First-principles data

an antiparallel bilayer of HfS2 in AbC AcB stacking, sites lettered from the bottom, anions in capitals by HSE06 on r²SCAN+rVV10 geometries (remark: not checked against measurements) -> avg. ESP at upper-layer atoms minus avg. ESP at lower-layer atoms 18.2 mV
two-layer SnS₂ with antiparallel alignment and atomic planes ordered AbC AcB from bottom to top, with -4% biaxial strain applied, stacking notation starts at the bottom, capitals mark anions by rev-vdW-DF2 with spin-orbit coupling (remark: not checked against measurements) -> avg. ESP at upper-layer atoms minus avg. ESP at lower-layer atoms 7.0 mV
a bilayer of α-In2Se3 (fourfold side up) on α-In2Se3 (fourfold side down) in AbBcA BaCcB stacking, under a vertical pressure of 8 GPa, sites lettered from the bottom, anions in capitals by HSE06 on r²SCAN+rVV10 geometries (remark: not checked against measurements; a layer's own planes slip at some shifts, so it may keep its form only by symmetry; the stacking is a saddle in r2SCAN+rVV10 once the layers' own planes may shear) -> avg. ESP at upper-layer atoms minus avg. ESP at lower-layer atoms 51.2 mV
an antiparallel bilayer of ZrSe2 in AbC AcB stacking, under a vertical pressure of 2 GPa, sites lettered from the bottom, anions in capitals by HSE06 on r²SCAN+rVV10 geometries (remark: not checked against measurements) -> avg. ESP at upper-layer atoms minus avg. ESP at lower-layer atoms 55.4 mV
two-layer HfSe₂ with antiparallel alignment and atomic planes ordered AbC AcB from bottom to top, site letters run upward through the stack, cations lowercase and anions uppercase by HSE06 on r²SCAN+rVV10 geometries (remark: not checked against measurements) -> avg. ESP at upper-layer atoms minus avg. ESP at lower-layer atoms 42.7 mV